Simulation summary

| Crystal | Symmetry | Method | Result |
|---|---|---|---|
| Hf3Ti2Al | Cmmm | r2SCAN | unscreened plasma frequency 2.41 eV; rms band velocity at the Fermi level 2.37 ×10⁵ m/s; ρλ 21.6 ×10⁻¹⁶ Ω m²; minimum plasma frequency 1.81 eV; highest plasma frequency ωp in any direction 2.83 eV; best-axis ρλ 15.1 ×10⁻¹⁶ Ω m² |
| Ca5AgAu2 | I4/mcm | r2SCAN | unscreened plasma frequency 2.95 eV; rms band velocity at the Fermi level 4.06 ×10⁵ m/s; ρλ 24.3 ×10⁻¹⁶ Ω m²; minimum plasma frequency 2.81 eV; highest plasma frequency ωp in any direction 3.01 eV; best-axis ρλ 23.5 ×10⁻¹⁶ Ω m² |
| ZrPd3 | Pm-3m | r2SCAN | unscreened plasma frequency 2.62 eV; rms band velocity at the Fermi level 4.11 ×10⁵ m/s; ρλ 39.0 ×10⁻¹⁶ Ω m² |
| Cu6GeNbS8 | P63mc | r2SCAN | unscreened plasma frequency 1.55 eV; rms band velocity at the Fermi level 2.00 ×10⁵ m/s; ρλ 42.1 ×10⁻¹⁶ Ω m²; minimum plasma frequency 1.35 eV; highest plasma frequency ωp in any direction 1.63 eV; best-axis ρλ 37.3 ×10⁻¹⁶ Ω m² |
| La2Mg16Bi | R3m | r2SCAN | unscreened plasma frequency 2.45 eV; rms band velocity at the Fermi level 3.74 ×10⁵ m/s; ρλ 34.7 ×10⁻¹⁶ Ω m²; minimum plasma frequency 2.39 eV; highest plasma frequency ωp in any direction 2.57 eV; best-axis ρλ 34.5 ×10⁻¹⁶ Ω m² |
| Nb2Co3Zn | P63/mmc | r2SCAN | unscreened plasma frequency 3.02 eV; rms band velocity at the Fermi level 2.25 ×10⁵ m/s; ρλ 13.7 ×10⁻¹⁶ Ω m²; minimum plasma frequency 2.97 eV; highest plasma frequency ωp in any direction 3.13 eV; best-axis ρλ 13.0 ×10⁻¹⁶ Ω m² |
| Y7Ru2Te2 | Imm2 | r2SCAN | unscreened plasma frequency 1.51 eV; rms band velocity at the Fermi level 2.15 ×10⁵ m/s; ρλ 51.4 ×10⁻¹⁶ Ω m²; minimum plasma frequency 1.08 eV; highest plasma frequency ωp in any direction 1.79 eV; best-axis ρλ 40.5 ×10⁻¹⁶ Ω m² |
| Ti4CrRh3 | P4/mmm | r2SCAN | unscreened plasma frequency 4.05 eV; rms band velocity at the Fermi level 3.40 ×10⁵ m/s; ρλ 10.7 ×10⁻¹⁶ Ω m²; minimum plasma frequency 2.60 eV; highest plasma frequency ωp in any direction 4.61 eV; best-axis ρλ 8.40 ×10⁻¹⁶ Ω m² |